{"compound": "reaction Co(EtCp)2(g) + 2 SiH3CH3(g) → CoSi2(s) + 2 cyclo[C(CHCH3)CHCHCHCH](g) + 2/7 cyclo[C(CCH2)CHCHCHCH](g) + 43/7 H2(g)", "method": "RPBE//rev-vdW-DF2", "remark": "this method missed its lab check, putting depositions too far uphill", "electronic reaction energy [eV]": 2.70, "reaction free energy with each gas at 1 bar (200 °C) [eV]": -1.17, "reaction free energy with each gas at 1 bar (300 °C) [eV]": -1.82, "reaction free energy with each gas at 1 bar (400 °C) [eV]": -2.48}
{"compound": "reaction Cu(hfac)2(g) + HCOOH(g) → Cu(s) + 2 Hhfac(g) + CO2(g)", "system": "Hhfac: hexafluoroacetylacetone (enol), hfac: hexafluoroacetylacetonate", "method": "RPBE//rev-vdW-DF2", "remark": "this method missed its lab check, putting depositions too far uphill", "electronic reaction energy [eV]": -1.11, "reaction free energy with each gas at 1 bar (200 °C) [eV]": -1.95, "reaction free energy with each gas at 1 bar (300 °C) [eV]": -2.11, "reaction free energy with each gas at 1 bar (400 °C) [eV]": -2.28}